Calculated properties

Co substituting for Ir at the coincidence interface of IrAl(110) with O-terminated α-quartz SiO2(0001), one solute atom per 1.27 nm², matched at 10:6 surface cells, rotated by 0°, SiO2 strained by 1.4% and -0.6% / RPBE (remark: not checked against measurements; an idealized interface, with no sites tried inside the SiO2; the partner has distorted) / impurity segregation energy at the most favourable site with respect to a substitutional lattice site in bulk IrAl (negative = exothermic): -0.84 eV
Al-site Mg at the [11̄0] symmetric tilt Σ3 (112) grain boundary in CsCl-type IrAl, one solute per 0.88 nm² of GB, occupying the Al site that is most compressed / r²SCAN (remark: not checked against measurements) / bulk-to-segregation-site energy difference for the solute, substitutional in bulk IrAl as reference (negative = exothermic segregation): 0.25 eV